{"compound": "TiSn3O8", "space_group": "Immm", "system": "Sn_Ti, under the most favorable growth conditions for the defect", "method": "r²SCAN with HSE06 band edges", "remark": "Its formation energy is below zero at every Fermi level, so either the crystal takes up this defect in bulk, or a competing phase that would limit it isn't listed", "formation energy with Fermi level in mid gap [eV]": -0.29}